Calculated properties

* TiAl in P4/mmm, free-standing 2.95 nm thick (110) film, indices of the four-atom cell, 21 atomic layers, both faces Al-terminated, 300 K, current along [1-10]: RPBE on rescaled r²SCAN geometries (remark: not checked against measurements; functionals differ widely on its moments) Sharvin conductance per width G_Sh/W at a Fermi-level offset of -0.2 eV 27.9 G₀/nm, Sharvin conductance per width G_Sh/W at a Fermi-level offset of -0.1 eV 28.4 G₀/nm, Sharvin conductance per width G_Sh/W at a Fermi-level offset of +0.1 eV 27.5 G₀/nm, Sharvin conductance per width G_Sh/W at a Fermi-level offset of +0.2 eV 26.3 G₀/nm
* (01-12) surface of InF3, ligand transfer F* + TiCl4 → Cl* + TiFCl3, which hands Cl to a top In atom (originally bonded to 6 F; already with 2 Cl in place of as many F), 1.17 nm² cell: RPBE//r²SCAN+rVV10 (remark: not checked against measurements) adsorption energy E_ads prior to reaction, with negative values for exothermic adsorption 0.09 eV
* reaction Ru(EtCp)2* → Ru(cyclo[C(CHCH3)CHCHCHCH])(EtCp)* + H* on Al-terminated RuAl(100) precovered with 6.2 CH3 per nm², 1.61 nm² cell: harmonic transition-state theory on r²SCAN+rVV10//rev-vdW-DF2 (remark: the same calculation in rev-vdW-DF2 missed its lab check on clean surfaces' barriers; may be too fast, as any rise to the separated fragments isn't counted) log10 k_fwd (s⁻¹) at 200 °C -5.5, log10 k_fwd (s⁻¹) at 300 °C -2.2, log10 k_fwd (s⁻¹) at 400 °C 0.1, log10 of the reactive uptake coefficient at 300 °C, excluding site blocking by the layer -12.5
* alpha-quartz silica in #154, complex formed by an aluminum dopant on a silicon site and a sodium interstitial, charge +1, spin 1/2, about C1 symmetry, nucleus: O with 2 Si at 1.61 to 1.62 Å, 4.97 Å from the atom with the most spin: r²SCAN on HSE06 geometries (remark: HSE06, which gave the structure, may spread the hole too far) ¹⁷O NQCC -5.06 MHz, ∫(ρ↑ − ρ↓) dV over the atom's Voronoi cell 0.020 electrons
* diamond cubic silicon in #227, complex formed by a substitutional sulfur atom and a substitutional sulfur atom, charge +1, spin 1/2, about D3d symmetry, nucleus: Si with 4 Si at 2.35 to 2.37 Å, 3.8 Å from the atom with the most spin, mean of 12 alike: r²SCAN on HSE06 geometries (remark: probably depends on the cell's size; sensitive to the k-mesh; the isotropic part lacks core polarization) isotropic part of the ²⁹Si hyperfine tensor -12.4 MHz, ²⁹Si dipolar hyperfine coupling T (A∥ = a_iso + 2T) -0.59 MHz
* magnesium oxide in #225, complex formed by a fluorine dopant on an oxygen site and a hydrogen interstitial, charge +1, spin 1/2, about C3v symmetry, nucleus: Mg with 6 O at 2.08 to 2.12 Å, 3.59 Å from the atom with the most spin, mean of 6 alike: HSE06 (remark: this charge is never the stable one; the isotropic part lacks core polarization) isotropic hyperfine constant a(²⁵Mg) -0.71 MHz, ²⁵Mg axial hyperfine parameter b (A∥ = a + 2b) -0.18 MHz
* wurtzite GaN in P63mc, Os on Ga's site, charge 0, spin 1/2, about Cs symmetry, nucleus: N with 3 Ga at 1.93 to 1.96 Å and 1 Os at 1.98 Å, 1.98 Å from the atom with the most spin: HSE06 local p-channel spin population (PAW-sphere projection) 0.016 electrons
* first-order saddle point along the gas-phase abstraction path from SiH(CH3)3 + CF3 to SiH(CH2)(CH3)2 + CHF3, doublet path: ωB97X-D3(BJ) distance between the C and H atoms of the bond being broken 1.31 Å, C–H Mayer BO (bond being broken) 0.59, forming C–H bond length 1.39 Å, Mayer bond index for the forming C-H bond 0.45
* antimony-doped anatase TiO2 (I41/amd), 6.25% Ti-site substitution, 1.8×10²¹ cm⁻³, periodic array of neutral dopants, at the undoped r2SCAN lattice, no spin-orbit coupling: TASK on r²SCAN geometries (remark: the same calculation in HSE06 missed its lab check) calculated bandgap shift of the undoped host with the same number of added electrons and a uniform compensating background 0.104 eV, optical mass m_opt with the donors replaced by host atoms and jellium at the same free-electron count 1.13 m_e, bare free-carrier plasmon energy of the impurity-free host with the same number of added electrons in jellium 1.50 eV
* gas-phase ligand-exchange reaction SiH3OCH3 + BH3 → SiH4 + BH2OCH3: ωB97X-D3(BJ) S(products) − S(reactants) at 298 K and 1 bar -11.7 J/(mol K), zero-point energy difference (products minus reactants) 4.2 kJ/mol
* hydroxylated (0001) slab of hexagonal La2O3 (OH coverage: 10.0 nm⁻²), O atom (in C7H12HfNO; bonded to H and Hf, and to La of the surface; accepting an H bond from O) of the adsorbed product of the step O-Hf(C5H5)(NMe2)2* + H2O → O-Hf(C5H5)(NMe2)(OH)* + HNMe2 (earlier: HfCp(NMe2)3 binds at O-H and loses NMe2 as HNMe2), coverage 0.83 per nm²: r²SCAN on r²SCAN+rVV10 geometries (remark: one of several forms of this termination; the surface is metastable, as it has a lower form; the product may have lower forms) O Bader charge (ground state) -1.31 e
* Zn2SiO4 in the amorphous state, reaction Zn-O + CH3OH → Zn-OCH3 + H-O of one molecule with one Zn-O bond, at one 2.05 Å bond picked for a low transition state and for a low product, with the attacked Zn bonded to 4 O, and the leaving O to 1 Si and 2 Zn at angles of 121° and 122° to the bond, at the transition state: r²SCAN+rVV10 (remark: a learned potential made the glass; other bonds change too) attacked-Zn Bader charge 1.37 e, partial charge (Bader) on the leaving O -1.47 e, q_Bader(O of the molecule) -1.23 e, AIM charge on the hydrogen atom being transferred 0.66 e
* amorphous InZnO_x (In/Zn = 1/2), Zn atom (with a share of the trapped electrons; neighbours O at 1.94, 1.95 and 2.00 Å; nearest metal In at 2.61 Å; 3.31 Å from the defect) at interstitial H (charge -1; as a hydroxyl; nearest metals In at 2.5 Å, In at 2.6 Å, In at 2.8 Å, In at 2.9 Å and In at 3.3 Å): r²SCAN (remark: not checked against measurements; a learned potential made the glass; metals trap two of the electrons, and in HSE06 such forms are almost never as stable as charge +1; includes a lasting rearrangement of the glass; without the cell's charged background, about 0.2 eV higher per unit of positive charge; with the core hole its sign may differ) Zn 1s binding energy shift without final-state effects, relative to the Zn average in the defect-free film 0.59 eV, initial-state zinc 1s core-electron binding energy minus that of the same atom without the defect 0.81 eV
* 4H-silicon carbide in #186, complex formed by a chlorine dopant on a carbon site and a fluorine interstitial, 4H polytype, charge -1, spin 1/2, on the hexagonal site of C, about C1 symmetry, nucleus: Si with 4 C at 1.85 to 1.88 Å, 2.65 Å from the atom with the most spin: HSE06 (remark: the isotropic part lacks core polarization) ²⁹Si principal hyperfine coupling constant (smallest in magnitude) -42.2 MHz, intermediate-magnitude principal value of the ²⁹Si hyperfine tensor -42.6 MHz, ²⁹Si HF tensor principal value A_ii (largest in magnitude) -46.3 MHz
* Zr3Al in #221, complex formed by an oxygen interstitial and a vacancy on the zirconium sublattice: r²SCAN defect relaxation volume (216-site supercell) -3.8 Å³, d_min(defect–Zr) 2.19 Å, O defect to vacant-site-center distance 2.09 Å
* the fourth transition state in the aqueous cleavage of the Ti-O bond of Ti(OH)3-OTi(OH)3 (a cluster model of TiO2) by HF2⁻ with NH4⁺, 3 further explicit waters, etchant at 1 mol/L, its parts already together, a path on which the metal first binds the new group; at this point: Ti-O breaks: B3LYP-D4/C-PCM titanium–oxygen separation along the bond to the leaving group 2.894 Å, imaginary frequency (absolute value) 94 cm⁻¹
* B3-type ZnO with cation-site occupancies of 4.17% Li and 4.17% Al, stress-free, one quasi-random Zn44Li2Al2O48 cell: HSE06 on r²SCAN+rVV10 geometries (remark: not checked against measurements) ΔE_v relative to wurtzite (anion alignment) 0.08 eV, CBM relative to wurtzite CBM (aligned at the anions) -0.14 eV
* near-interface V_Ga at Al2O3/In0.5Ga0.5As(110), 1.0 Å into the In0.5Ga0.5As from interface 1, the upper (110) face of In0.5Ga0.5As against Al2O3, at a site bonded to 3 As + 1 O: r²SCAN (remark: one site in one model; one charge is only metastable; includes a wider rearrangement of the stack; the carrier is trapped on other atoms nearby; not converged with the cell's size; the same calculation in HSE06 missed its lab check) energy of the -1/-2 transition level relative to the valence-band edge of In0.5Ga0.5As 0.86 eV
* amorphous SiBCN containing 8 atomic percent hydrogen (modeled as Si28B24N54C8H10), reaction B-N + CH3OH → B-OCH3 + H-N of one molecule with one B-N bond, at one 1.43 Å bond picked as typical, with the attacked B bonded to 2 N and 1 C, and the leaving N to 2 B and 1 Si at angles of 107° and 120° to the bond: r²SCAN+rVV10 (remark: this method missed its lab check on reaction energies; the glass is a bond-switching model; other bonds change too; this glass's gap and easiest reactions may be those of defects; the attacked bond doesn't fully break) product-state energy with the free molecule plus empty glass as the zero of energy (negative = more stable) -0.33 eV
* bare Nb(110), ordered monolayer of the phosphonic acid C4H11O3P (R-PO(OH)2 → RPO3H* + ½ H2, R = butyl), 5.21 molecules per nm², 2 per cell: optB88-vdW on rev-vdW-DF2 geometries (remark: not checked against measurements; noisy by about 0.05 eV) Φ_bare 4.70 eV
* monoclinic HfO2 in P21/c, S on O's site next to interstitial Cu, charge 0, spin 1/2, on the O site with 3 Hf at a mean 2.08 Å, about C1 symmetry, nucleus: Cu with 2 O at 1.98 to 2.31 Å, 1 S at 2.20 Å and 4 Hf at 2.65 to 2.84 Å, part of the defect and with the most spin: r²SCAN on HSE06 geometries (remark: transition-metal guests' couplings missed their lab check; this charge is never the stable one) isotropic hyperfine coupling constant a_iso for ⁶³Cu 2209 MHz, ⁶³Cu anisotropic hyperfine constant b (A∥ = a + 2b) 43.6 MHz
* amorphous In-Ga-Zn oxide (In:Ga:Zn = 1:2:1), O atom (neighbours Ga at 1.79 Å (which has 3 O), Ga at 1.87 Å (4 O), Zn at 2.01 Å (4 O); 3.62 Å from the defect) at an O vacancy (charge +2; the missing O was bonded to 1 In, 1 Ga and 1 Zn; nearest metals In at 2.1 Å, Zn at 2.3 Å, Ga at 2.6 Å, Ga at 3.7 Å and Ga at 3.9 Å): r²SCAN with a full core hole (remark: such values missed their lab check; a learned potential made the glass) O K-edge absorption onset shift relative to the same atom without the defect -0.66 eV, O K-edge XAS centroid shift vs. the same atom in the defect-free structure -0.28 eV
* Al3Hf in I4/mmm, interstitial N next to a vacancy of Hf, D022 structure: LAK + defect scattering theory (remark: not checked against measurements) Tr(Δρ_0)/(3c) (c → 0) 34.9 μΩ cm per at.%
* zinc-blende GaP in F-43m, Ge on P's site, charge 0, spin 1/2, about C1 symmetry, nucleus: P with 4 Ga at 2.36 to 2.39 Å, 3.81 Å from the atom with the most spin: HSE06 (remark: sensitive to the k-mesh) ∫(ρ↑ − ρ↓) dV over the atom's Voronoi cell 0.049 electrons, spin-up minus spin-down s occupation in the atom's PAW sphere 0.002 electrons, local p-channel spin population (PAW-sphere projection) 0.030 electrons